Calculated properties

r2SCAN+rVV10 run on RbInCl₂F₂ (space group P4/mmm) finished: electron effective mass = 0.42 m_e
r2SCAN+rVV10 run on Cs2Ce2SeS3 (space group P3m1) finished: electron effective mass = 1.30 m_e
r2SCAN+rVV10 run on C₁₇H₁₅BrN₂O₂ (space group P-1) finished: electron effective mass = 25.00 m_e
r2SCAN+rVV10 run on Fr₂US₃ (space group C2/m) finished: electron effective mass = 16.00 m_e
r2SCAN run on lithium strontium germanate (space group P3₁21) finished: electron effective mass = 0.54 m_e
r2SCAN run on CsPrCr₂O₈ (space group P-3m1) finished: electron effective mass = 2.00 m_e
r2SCAN run on Fr₃LaNb₂O₈ (space group P-3m1) finished: electron effective mass = 0.42 m_e
r2SCAN run on MoO₂(TeO₃) (space group Cc) finished: electron effective mass = 2.70 m_e
r2SCAN+rVV10 run on Ge₂TeS₂ (space group Cc) finished: electron effective mass = 1.00 m_e
r2SCAN run on collinsite (Ca₂Mg(PO₄)₂·2H₂O) finished: electron effective mass = 0.50 m_e
r2SCAN+rVV10 run on InNbCl₆ (space group C2/m) finished: electron effective mass = 2.70 m_e
r2SCAN+U run on CsMn(HSO₄)(SO₄)·2H₂O (space group P1) finished: electron effective mass = 0.51 m_e
r2SCAN+U run on MgMnTeO₆ (space group P-31c) finished: electron effective mass = 4.20 m_e
r2SCAN+rVV10 run on Ag2HgGeTe2Se2 (space group C2) finished: electron effective mass = 0.11 m_e
r2SCAN+rVV10 run on BiSF (space group Pnma) finished: electron effective mass = 0.47 m_e
r2SCAN+U run on Li₂CoBr₄ (space group P2/m) finished: electron effective mass = 36.00 m_e
r2SCAN run on RaZrN2 (space group P4/nmm) finished: electron effective mass = 0.34 m_e
r2SCAN run on RaMg₂OsH₈ (space group P4₂/mmc) finished: electron effective mass = 0.65 m_e
r2SCAN+rVV10 run on C₅H₉Br₃O₂ (space group P2₁/m) finished: electron effective mass = 2.10 m_e
r2SCAN run on Tl₂SnO₃ (space group Pnma) finished: electron effective mass = 0.34 m_e
r2SCAN+U run on CaCoCmO₄ (space group I4mm) finished: electron effective mass = 0.76 m_e
r2SCAN+rVV10 run on RbBiSnS₃ (space group P2₁/m) finished: electron effective mass = 0.42 m_e
r2SCAN run on La2ZnPtO6 (space group R-3) finished: electron effective mass = 1.20 m_e
r2SCAN run on NdBN₂ (space group R-3c) finished: electron effective mass = 0.69 m_e
r2SCAN+rVV10 run on Sn₃TeSeS (space group P2₁/m) finished: electron effective mass = 0.19 m_e
r2SCAN run on Rb₂Li₂PuO₄ (space group C2/m) finished: electron effective mass = 28.00 m_e
r2SCAN run on CuAuF4 (space group P-1) finished: electron effective mass = 3.90 m_e
r2SCAN+U run on Na2FeCl2F4 (space group C2/m) finished: electron effective mass = 25.00 m_e
r2SCAN+rVV10 run on NaAg₃ZrTe₄ (space group P-43m) finished: electron effective mass = 1.30 m_e
r2SCAN run on La₂AgBiS₅ (space group Pnma) finished: electron effective mass = 1.60 m_e
r2SCAN+rVV10 run on EuYbH₂I₂ (space group P4mm) finished: electron effective mass = 0.39 m_e
r2SCAN+rVV10 run on C₆H₇ClN₂O₃ (space group P2₁/c) finished: electron effective mass = 13.00 m_e